{"formula": "H-terminated Si(100)-(2×1), one H per surface dimer atom", "case": "reaction Hf(NEtMe)4 → Hf(NEtMe)3* + NEtMe* (opening one of the surface's Si-Si bonds; Hf(NEtMe)4 = tetrakis(ethylmethylamido)hafnium), supercell area of 1.18 nm²", "xc": "rev-vdW-DF2//r2SCAN+rVV10", "remark": "r2SCAN+rVV10 missed its lab check on barriers; crowded by its periodic images", "energy barrier with respect to the adsorbed state [eV]": 1.24, "transition-state energy relative to the separated reactants [eV]": 0.48}
{"formula": "trimethylsilylated α-cristobalite SiO2(101) (2.4 OSiMe3/nm², 2.4 OH/nm²)", "case": "O atom (in OH; bonded to H, and to Si of the surface; donating an H bond to O) of reacted H2O2 (split into CH4O (with CH3 from the slab, with no bond to the surface) and OH (on Si)), coverage 0.61 × 10¹⁴ cm⁻²", "xc": "r2SCAN+rVV10", "remark": "one of several forms of this termination; other products may be lower", "bond length d(O-H) [Å]": 0.98, "d(O–Si_surf) [Å]": 1.62, "H···acceptor distance of the hydrogen bond donated to O [Å]": 1.75, "height relative to the topmost heavy atom of the surface before adsorption [Å]": -0.6}
{"formula": "subsurface interstitial F under the Al/Ir-terminated IrAl(110) surface", "case": "2.0 F atoms/nm², most stable site 2.15 to 4.3 Å deep", "xc": "RPBE on rescaled rev-vdW-DF2 geometries", "remark": "the same calculation in rev-vdW-DF2 missed its lab check on pure metals", "reaction energy for HF(g) → F(absorbed) + ½ H2(g) (negative if exothermic) [eV]": 4.97}
{"formula": "scission of SiCl2F2* into SiClF2* and Cl* on the (011) face of IrSi terminated by Si (axes b < a < c)", "xc": "rev-vdW-DF2", "silicon-chlorine distance in the activated complex (bond being broken) [Å]": 2.14, "absolute value of the transition-state imaginary frequency, frozen slab [cm-1]": 133, "transition-state net Bader charge of the adsorbate [e]": -0.25, "zero-point energy correction to the forward activation energy [eV]": -0.03}